According to scattering in proportion to the density of states in r2SCAN with spin-orbit coupling, stannite-type CZTS (temperature: 600, doping: 20) has a Seebeck coefficient α with DOS-proportional scattering at an n-type carrier density of 10²⁰ cm⁻³ and 600 K of 22 μV K⁻¹ and a thermopower at p = 10²⁰ cm⁻³ and T = 600 K with a scattering rate proportional to the density of states of 171 μV K⁻¹.

At the scattering in proportion to the density of states in r2SCAN with spin-orbit coupling level, mercury(I) oxide (space group P2_1/m) (temperature: 600, doping: 20) shows a Seebeck coefficient α with DOS-proportional scattering at an n-type carrier density of 10²⁰ cm⁻³ and 600 K of -181 μV K⁻¹ and a thermopower at p = 10²⁰ cm⁻³ and T = 600 K with a scattering rate proportional to the density of states of 167 μV K⁻¹.